Calculated properties

1. TlPa3O8 (0001) in R-3m: DFT (PBEsol) (remark: may be polar) surface energy 1.02 J/m2
2. Sc5Ir4Ga (211) in P4/m: DFT (r2SCAN) surface energy 1.78 J/m2
3. CaCl2-type platinum(IV) oxide (110): DFT (r2SCAN) surface energy 1.48 J/m2
4. Pb2ZrO4 (110) in P42/mbc: DFT (r2SCAN) surface energy 0.37 J/m2